When a (110) slab of rubidium iron sulfide (Rb4Fe2S5) (P-1) (top layer Rb, then 2 Rb, from the bulk band edges) is calculated with DFT-HSE06, the conduction band minimum below the vacuum level is 1.64 eV.
When a (110) slab of thulium oxide (Tm2O3) (Ia-3) (top layer Tm, then 3 O, from the bulk band edges) is calculated with DFT-HSE06 (remark: 4f levels left out), the conduction band minimum below the vacuum level is 0.31 eV.
When a (001) slab of LiSrBi intermetallic (Pnma) (top layer Li, then Bi, from the bulk band edges) is calculated with r²SCAN+rVV10, the conduction band minimum below the vacuum level is 1.91 eV.
We ran DFT-HSE06 on Ga2ZnSeS3(201) (P1) (top layer Ga2ZnSeS3, then Ga2ZnSeS3, from the bulk band edges) and found that its conduction band minimum below the vacuum level is 3.81 eV.
When the (01-11) surface of Er2O2Se (P-3m1) (ending in O over Er, from the bulk band edges) is calculated with DFT-HSE06 (remark: 4f levels left out), the conduction band minimum below the vacuum level is 2.30 eV.
We ran DFT-HSE06 on RbF·H2O(100) (Pnma) (top layer Rb, then F, from the bulk band edges) and found that its conduction band minimum below the vacuum level is -0.81 eV.
When a (010) slab of calcium bismuth oxide (CaBiO3) (P21/c) (top layer O, then O and CaO, from the bulk band edges) is calculated with DFT-HSE06, the conduction band minimum below the vacuum level is 3.67 eV.
We ran r²SCAN+rVV10 on the (102) surface of AgCuAl2Te4 (I-4) (ending in Te over AgCuAl2Te3, from the bulk band edges) and found that its conduction band minimum below the vacuum level is 3.53 eV.
We ran DFT-HSE06 on CdCu2SiSeS3(001) (Cm) (top layer half a plane of Cu, then SeS, from the bulk band edges) and found that its conduction band minimum below the vacuum level is 3.32 eV.
We ran DFT-HSE06 on SrBa2TeO6(20-1) (C2/m) (top layer half a plane of Sr, then BaO2, from the bulk band edges) and found that its conduction band minimum below the vacuum level is -1.27 eV.
When MgPSeS2(001) (C2/m) (top layer Se, then 2 S, from the bulk band edges) is calculated with r²SCAN+rVV10, the conduction band minimum below the vacuum level is 3.75 eV.
We ran DFT-HSE06 on a (101) slab of rubidium gold oxide (Rb7Au5O2) (Immm) (top layer half a plane of Rb, then Au, from the bulk band edges) and found that its conduction band minimum below the vacuum level is 1.49 eV.
We ran DFT-HSE06 on a (001) slab of yttrium molybdenum nitride (YMoN3) (C2/c) (top layer N, then 2 N, from the bulk band edges) and found that its conduction band minimum below the vacuum level is 3.55 eV.
We ran r²SCAN+rVV10 on a (101) slab of silver magnesium gallium selenide (AgMg2GaSe4) (I-42m) (top layer half a plane of Ag, then Se, from the bulk band edges) and found that its conduction band minimum below the vacuum level is 3.98 eV.
We ran DFT-HSE06 on a (100) slab of strontium vanadium oxide (SrV4O9) (P4/n) (top layer O, then VO, from the bulk band edges) and found that its conduction band minimum below the vacuum level is 4.17 eV.
We ran DFT-HSE06 on AgNH3Br(001) (P21/m) (top layer H, then 2 H, from the bulk band edges) and found that its conduction band minimum below the vacuum level is 2.07 eV.
When Gd2ZnS2O14Te2(001) (P-1) (top layer Gd, then O, from the bulk band edges) is calculated with DFT-HSE06, the conduction band minimum below the vacuum level is 2.67 eV.
When K2H7P3O9(101) (P-1) (top layer H (out of HO), then O, H, HO, P, O (out of HO) and P, from the bulk band edges) is calculated with DFT-HSE06, the conduction band minimum below the vacuum level is -0.31 eV.
When the (11-20) surface of Cs2KVF6 (R-3m) (ending in 2 F over Cs2KVF2, from the bulk band edges) is calculated with r²SCAN+U, the conduction band minimum below the vacuum level is 2.77 eV.
We ran DFT-HSE06 on CaP4O11(010) (P21/c) (top layer O, then O, O, O, P and P, from the bulk band edges) and found that its conduction band minimum below the vacuum level is 2.57 eV.
We ran DFT-HSE06 on half-Heusler SnPdHf(110) (top layer SnPdHf, then SnPdHf, from the bulk band edges) and found that its conduction band minimum below the vacuum level is 3.94 eV.
When a (001) slab of yttrium selenide (YSe2) (P21/c) (top layer YSe2, then YSe2, from the bulk band edges) is calculated with DFT-r2SCAN, the conduction band minimum below the vacuum level is 4.38 eV.
We ran DFT-r2SCAN on the (100) surface of olivine-type CaYGaO4 (Pnma) (ending in O over 2 Ca, from the bulk band edges) and found that its conduction band minimum below the vacuum level is 1.27 eV.
When AgBaSF(101) (P4/nmm) (top layer Ba, then AgF, from the bulk band edges) is calculated with DFT-HSE06, the conduction band minimum below the vacuum level is 0.94 eV.